Calculated properties

formula	case	method	remark	result
a-InGaZnO (In:Ga:Zn = 5:1:6)	In atom (bonded to 6 O; 3.30 Å from the defect) at interstitial H (charge -1; as H on metal; nearest metals Zn at 1.9 Å, In at 2.0 Å, In at 2.2 Å, Zn at 3.2 Å and Ga at 3.3 Å)	HSE06 on r2SCAN geometries	such values missed their lab check, which had only other elements; a learned potential made the glass; usually not the lowest form at this charge	C_Q(¹¹⁵In) 200 MHz
a-InGaZnO (In:Ga:Zn = 4:1:1)	In atom (bonded to 6 O at 2.06 to 2.36 Å), quenched, defect-free, sample ID 3	r2SCAN	such values missed their lab check, which had only other elements; a learned potential made the glass	C_Q(¹¹⁵In) -169 MHz; asymmetry parameter of the nuclear quadrupole interaction 0.37
a-InGaZnO (In:Ga:Zn = 2:1:1)	In atom (bonded to 5 O; 2.64 Å from the defect) at an O vacancy (charge +2; the missing O was bonded to 4 In; nearest metals In at 2.1 Å, In at 2.2 Å, In at 2.6 Å, In at 2.9 Å and In at 3.5 Å)	r2SCAN	such values missed their lab check, which had only other elements; a learned potential made the glass	C_Q(¹¹⁵In) -241 MHz; asymmetry parameter of the nuclear quadrupole interaction 0.89
amorphous InGaZnO4	In atom (with a share of the trapped electrons; neighbours O at 2.15, 2.17, 2.27 and 2.35 Å; nearest metal Zn at 2.69 Å; 3.96 Å from the defect) at interstitial H (charge -1; as a hydroxyl; nearest metals Ga at 2.3 Å, Ga at 2.4 Å, Ga at 2.7 Å, Zn at 2.7 Å and Zn at 2.7 Å)	HSE06 on r2SCAN geometries	such values missed their lab check, which had only other elements; a learned potential made the glass; the structure isn't a minimum in HSE06; it may ionize in a larger cell; metals trap two of the electrons, and in HSE06 such forms are almost never as stable as charge +1; includes a lasting rearrangement of the glass	C_Q(¹¹⁵In) -257 MHz; asymmetry parameter of the nuclear quadrupole interaction 0.69
a-InGaZnO (In:Ga:Zn = 1:3:2)	In atom (bonded to 6 O; 2.98 Å from the defect) at an O vacancy holding two H (charge +2; as one H on metal and a hydroxyl; the missing O was bonded to 2 Ga and 1 Zn; nearest metals Ga at 1.9 Å, Ga at 2.0 Å, Zn at 2.9 Å, Ga at 3.3 Å and Ga at 3.3 Å)	r2SCAN	such values missed their lab check, which had only other elements; a learned potential made the glass	C_Q(¹¹⁵In) 305 MHz; asymmetry parameter of the nuclear quadrupole interaction 0.54
amorphous In-Ga-Zn oxide (In:Ga:Zn = 10:1:1)	In atom (bonded to 6 O; to 5 O without the defect; 3.80 Å from the defect) at an O vacancy holding one H (charge +1; as H on metal; the missing O was bonded to 4 In; nearest metals In at 2.1 Å, In at 2.2 Å, In at 2.3 Å, In at 2.6 Å and In at 3.5 Å)	r2SCAN	such values missed their lab check, which had only other elements; a learned potential made the glass; the sign means little, as η is near 1	C_Q(¹¹⁵In) -350 MHz; asymmetry parameter of the nuclear quadrupole interaction 0.91
a-InGaZnO (In:Ga:Zn = 2:2:1)	In atom (bonded to 6 O; 3.23 Å from the defect) at interstitial H (charge -1; as H on metal; nearest metals Zn at 1.8 Å, In at 1.8 Å, Ga at 2.5 Å, Ga at 3.1 Å and In at 3.2 Å)	LAK on r2SCAN geometries	such values missed their lab check, which had only other elements; a learned potential made the glass; usually not the lowest form at this charge	C_Q(¹¹⁵In) -375 MHz
a-InGaZnO (In:Ga:Zn = 1:3:6)	In atom (neighbours O at 2.11, 2.14, 2.18, 2.22, 2.23 and 2.30 Å; nearest metal Zn at 3.13 Å; 2.89 Å from the defect) at interstitial H (charge +1; as a hydroxyl; nearest metals Ga at 2.3 Å, Zn at 2.5 Å, In at 2.6 Å, In at 2.9 Å and Ga at 2.9 Å)	r2SCAN	such values missed their lab check, which had only other elements; a learned potential made the glass	C_Q(¹¹⁵In) -188 MHz; asymmetry parameter of the nuclear quadrupole interaction 0.37
a-InGaZnO (In:Ga:Zn = 4:2:3)	In atom (neighbours O at 2.10, 2.16, 2.16, 2.27 and 2.36 Å; H at 1.84 Å; nearest metal Ga at 2.85 Å; 1.84 Å from the defect) at an O vacancy holding two H (charge 0; as two H on metals; the missing O was bonded to 3 In and 1 Zn; nearest metals Zn at 2.1 Å, In at 2.2 Å, In at 2.3 Å, In at 2.5 Å and Zn at 3.1 Å)	HSE06 on r2SCAN geometries	such values missed their lab check, which had only other elements; a learned potential made the glass	C_Q(¹¹⁵In) -271 MHz; asymmetry parameter of the nuclear quadrupole interaction 0.88
a-InGaZnO (In:Ga:Zn = 3:1:1)	In atom (bonded to 5 O at 2.10 to 2.25 Å), quenched, defect-free, sample ID 2	LAK on r2SCAN geometries	such values missed their lab check, which had only other elements; a learned potential made the glass	C_Q(¹¹⁵In) -168 MHz
amorphous In-Ga oxide (In:Ga = 1:1)	In atom (with a share of the trapped electrons; neighbours O at 2.11, 2.20, 2.27 and 2.41 Å; nearest metal In at 2.93 Å; 3.32 Å from the defect) at interstitial H (charge -1; as a hydroxyl; nearest metals Ga at 2.5 Å, In at 2.6 Å, Ga at 2.8 Å, In at 3.2 Å and In at 3.3 Å)	LAK on r2SCAN geometries	such values missed their lab check, which had only other elements; a learned potential made the glass; metals trap two of the electrons, and in HSE06 such forms are almost never as stable as charge +1	C_Q(¹¹⁵In) 307 MHz; asymmetry parameter of the nuclear quadrupole interaction 0.04
a-InGaZnO (In:Ga:Zn = 3:2:1)	In atom (bonded to 6 O; 2.84 Å from the defect) at interstitial H (charge -1; as a hydroxyl; nearest metals Ga at 2.3 Å, Zn at 2.5 Å, Ga at 2.6 Å, In at 2.8 Å and In at 2.8 Å)	r2SCAN	such values missed their lab check, which had only other elements; a learned potential made the glass; metals trap two of the electrons, and in HSE06 such forms are almost never as stable as charge +1; includes a lasting rearrangement of the glass	C_Q(¹¹⁵In) 254 MHz; asymmetry parameter of the nuclear quadrupole interaction 0.63
amorphous In-Zn-O with In:Zn = 2:1	In atom (bonded to 6 O at 2.10 to 2.36 Å), quenched, defect-free, sample ID 2	HSE06 on r2SCAN geometries	such values missed their lab check, which had only other elements; a learned potential made the glass	C_Q(¹¹⁵In) 222 MHz
amorphous In-Zn-O with In:Zn = 1:1	In atom (bonded to 5 O; 2.56 Å from the defect) at an O vacancy (charge +2; the missing O was bonded to 4 In; nearest metals In at 2.1 Å, In at 2.3 Å, In at 2.3 Å, In at 2.6 Å and Zn at 3.0 Å)	HSE06 on r2SCAN geometries	such values missed their lab check, which had only other elements; a learned potential made the glass	C_Q(¹¹⁵In) 311 MHz
a-InGaZnO (In:Ga:Zn = 3:1:2)	In atom (bonded to 5 O at 2.04 to 2.26 Å), quenched, defect-free, sample ID 4	HSE06 on r2SCAN geometries	such values missed their lab check, which had only other elements; a learned potential made the glass; the sign means little, as η is near 1	C_Q(¹¹⁵In) 238 MHz